Simulation summary

[r2SCAN meta-GGA] K2Mo4O13 in P6: least principal strain coefficient in a field along the polar axis = -12.5 pC/N, largest coupling of a shear thickness vibration = 16.4 %, largest transverse coefficient e31,f of a clamped film = 1.52 C/m², largest harvesting figure e31,f²/ε = 13.9 GPa
[r²SCAN+rVV10] SrGeP₂Se₆ in P2₁, no. 4: least principal strain coefficient in a field along the polar axis = -1.5 pC/N, largest coupling of a shear thickness vibration = 1.2 %, largest transverse coefficient e31,f of a clamped film = 0.12 C/m², largest harvesting figure e31,f²/ε = 0.1 GPa
[r2SCAN meta-GGA] Cs2PbF4 in Aea2: least principal strain coefficient in a field along the polar axis = -23.3 pC/N, largest piezoelectric shear coefficient = 49.4 pC/N, largest coupling of a shear thickness vibration = 13.5 %
[DFT (PBEsol)] LaCuS₂ in P3m1, no. 156: least principal strain coefficient in a field along the polar axis = -0.5 pC/N, largest coupling of a shear thickness vibration = 0.9 %, largest transverse coefficient e31,f of a clamped film = 0.24 C/m², largest harvesting figure e31,f²/ε = 0.4 GPa
[r2SCAN meta-GGA] BaScO₂(OH) in Pmc2₁, no. 26: least principal strain coefficient in a field along the polar axis = -10.0 pC/N, largest coupling of a shear thickness vibration = 5.6 %, largest transverse coefficient e31,f of a clamped film = 1.36 C/m², largest harvesting figure e31,f²/ε = 7.4 GPa
[r2SCAN meta-GGA] Ac₃CuGeO₇ in P6₃, no. 173: least principal strain coefficient in a field along the polar axis = -1.5 pC/N, largest coupling of a shear thickness vibration = 0.4 %, largest transverse coefficient e31,f of a clamped film = 0.28 C/m², largest harvesting figure e31,f²/ε = 0.4 GPa
[DFT (PBEsol)] CaNbO₃(OH) in P2₁, no. 4: least principal strain coefficient in a field along the polar axis = -7.4 pC/N, largest coupling of a shear thickness vibration = 68.8 %, largest transverse coefficient e31,f of a clamped film = 5.76 C/m², largest harvesting figure e31,f²/ε = 70.3 GPa
[DFT (PBEsol)] NaGeBr₃ in R3c, no. 161: least principal strain coefficient in a field along the polar axis = 26.8 pC/N, largest coupling of a shear thickness vibration = 34.7 %, largest transverse coefficient e31,f of a clamped film = 0.61 C/m², largest harvesting figure e31,f²/ε = 1.2 GPa
[r2SCAN meta-GGA] Ba₃WO₅Cl₂ in Imm2, no. 44: least principal strain coefficient in a field along the polar axis = -20.9 pC/N, largest coupling of a shear thickness vibration = 15.4 %, largest transverse coefficient e31,f of a clamped film = 0.86 C/m², largest harvesting figure e31,f²/ε = 5.3 GPa
[r2SCAN meta-GGA] KTiO(BO₃) in P3, no. 143: least principal strain coefficient in a field along the polar axis = -7.0 pC/N, largest coupling of a shear thickness vibration = 25.7 %, largest transverse coefficient e31,f of a clamped film = 1.05 C/m², largest harvesting figure e31,f²/ε = 10.8 GPa
[DFT (PBEsol)] lithium tetrahydroberyllate in Pna2₁, no. 33: least principal strain coefficient in a field along the polar axis = -13.6 pC/N, largest coupling of a shear thickness vibration = 21.7 %, largest transverse coefficient e31,f of a clamped film = 0.64 C/m², largest harvesting figure e31,f²/ε = 4.5 GPa
[r2SCAN meta-GGA] CsNbMoO₆ in P4₁, no. 76: least principal strain coefficient in a field along the polar axis = -3.1 pC/N, largest coupling of a shear thickness vibration = 6.3 %, largest transverse coefficient e31,f of a clamped film = 0.93 C/m², largest harvesting figure e31,f²/ε = 2.0 GPa